the gas-phase dissociative ionization e⁻ + NMe2Pr → CH2NMe2 + C2H5⁺ + 2 e⁻ (parent molecule: N,N-dimethylpropylamine) was studied in ωB97M-V//ωB97X-D3(BJ), where its thermochemical threshold E$_{th}$(0 K) equals 11.33 eV.
dissociative electron capture by gaseous BF(OH)$_{2}$ to form the BF(OH)⁻ anion and neutral OH was studied in CCSD(T)//ωB97X-D3(BJ) (remark: not checked against measurements), where its thermochemical threshold E$_{th}$(0 K) equals 5.54 eV.
Within r2SCAN-D4//ωB97X-D3(BJ), the gas-phase dissociative electron attachment e⁻ + EtCpH → C7H9⁻ (SMILES C[CH]C1=CC=CC1) + H (parent molecule: 1-ethylcyclopentadiene) (remark: not checked against measurements) is found to have a thermochemical threshold E$_{th}$(0 K) of 2.65 eV.
Within B2GP-PLYP-D3(BJ)//ωB97X-D3(BJ), the InCl$_{2}$(NH$_{3}$) + Cl⁻ channel of DEA to gaseous InCl$_{3}$(NH$_{3}$) (remark: not checked against measurements) is found to have a thermochemical threshold E$_{th}$(0 K) of 0.46 eV.
the gas-phase ion-pair dissociation e⁻ + WFCl$_{3}$ → WFCl$_{2}$⁺ + Cl⁻ + e⁻ was studied in ωB97M-V//ωB97X-D3(BJ) (remark: not checked against measurements; a ground state's spin is unsure), where its thermochemical threshold E$_{th}$(0 K) equals 8.54 eV.
Within PBE0-D3(BJ)//ωB97X-D3(BJ), dissociative electron attachment to gas-phase GeF(NH$_{2}$)$_{2}$ forming NH$_{2}$⁻ and GeF(NH$_{2}$) (remark: not checked against measurements) is found to have a thermochemical threshold E$_{th}$(0 K) of 0.87 eV.
Within CCSD(T)//ωB97X-D3(BJ), the SiI$_{2}$ + Br⁺ + 2e⁻ channel in the electron ionization of gas-phase SiBrI$_{2}$ (remark: not checked against measurements) is found to have a thermochemical threshold E$_{th}$(0 K) of 13.87 eV.
Within ωB97M-V//ωB97X-D3(BJ), the gas-phase dissociative electron attachment e⁻ + Sn(CH2Ph)Cl3 → Sn(CH2Ph)Cl2⁻ + Cl (remark: not checked against measurements) is found to have a thermochemical threshold E$_{th}$(0 K) of 0.39 eV.